Computed values

BaSrAl4O8 (No. 162) was studied in rMS-RPBEl, where its CBM effective mass equals 0.40 m0.
Rb2Ag2ThO4 (No. 12) was studied in mBEEF, where its CBM effective mass equals 0.65 m0.
Sn3S4Se2 (No. 12) was studied in PBEsol+D3(BJ) (remark: doubtful), where its CBM effective mass equals 0.38 m0.
TiSn2S6 (C2/m) was studied in r2SCAN+rVV10 (remark: doubtful), where its CBM effective mass equals 0.98 m0.
Ba2SrCaBi2Br2 (R3m) was studied in r2SCAN meta-GGA (remark: doubtful), where its CBM effective mass equals 0.79 m0.
Within GGA-PBEsol, AgMg2BO4 (No. 121) is found to have a CBM effective mass of 0.36 m0.
Al7P2As2Sb3 (No. 119) was studied in GGA-PBEsol, where its CBM effective mass equals 0.19 m0.
Within GGA-PBEsol, CsBiTe2 (No. 166) is found to have a CBM effective mass of 0.14 m0.
SrHN (No. 107) was studied in GGA-PBEsol, where its CBM effective mass equals 0.29 m0.
Ti3Pt3GeSi2 (No. 44) was studied in HSE12s (remark: doubtful), where its CBM effective mass equals 1.51 m0.
Y3Ga2InN6 (No. 12) was studied in TM (remark: doubtful: the gap is so narrow that the bands may be inverted), where its CBM effective mass equals 0.09 m0.
Within GGA-PBEsol, Cs2MnCl5Br (No. 107) (remark: doubtful) is found to have a CBM effective mass of 0.98 m0.
Within DFT-LDA, CaTlSbBr3Cl3 (No. 1) is found to have a CBM effective mass of 1.15 m0.
Within vdW-DF3-opt2, RbBaCO3F (No. 187) is found to have a CBM effective mass of 0.57 m0.
In2S2Se (No. 9) was studied in HISS+SOC, where its CBM effective mass equals 0.23 m0.
Within TASK, NaAgTe (No. 67) (remark: doubtful) is found to have a CBM effective mass of 0.35 m0.
Within GGA-PBEsol, LiYRhSb (F-43m) is found to have a CBM effective mass of 0.40 m0.
Ge4TeSeS4 (No. 1) was studied in r2SCAN meta-GGA (remark: doubtful), where its CBM effective mass equals 1.44 m0.
Cu2InGaSe3S (No. 1) was studied in HISS, where its CBM effective mass equals 0.15 m0.
RbCd2BO3Cl2 (No. 155) was studied in r2SCAN+D3(BJ), where its CBM effective mass equals 0.53 m0.
Within GGA-PBEsol, TlCdRhCl6 (P312) is found to have a CBM effective mass of 1.08 m0.
Within GGA-PBEsol, Mg4AsPN6 (No. 8) is found to have a CBM effective mass of 0.33 m0.
Na2TlCl3 (No. 71) was studied in r2SCAN meta-GGA, where its CBM effective mass equals 0.80 m0.
Within AK13, PbGe3Si2N8 (R3m) is found to have a CBM effective mass of 0.19 m0.
ordered Cs0.5Li0.5I (No. 129) was studied in r2SCAN+D4, where its CBM effective mass equals 0.76 m0.
Within r2SCAN meta-GGA, Fr2CuAgTiTe4 (C222) is found to have a CBM effective mass of 0.99 m0.
Within MS2, Cu2TiF6 (No. 162) (remark: doubtful) is found to have a CBM effective mass of 3.44 m0.
Within GGA-PBEsol, LaBiInS4Cl (No. 8) is found to have a CBM effective mass of 0.45 m0.
Ga3Al3B2As8 (No. 160) was studied in r2SCAN meta-GGA, where its CBM effective mass equals 0.25 m0.
KBrI2 (No. 194) was studied in TASK, where its CBM effective mass equals 0.90 m0.
Within r2SCAN meta-GGA, CsLiHgTe2 (No. 67) (remark: doubtful) is found to have a CBM effective mass of 0.53 m0.
Within GGA-PBEsol, CaPdH6 (No. 166) is found to have a CBM effective mass of 0.32 m0.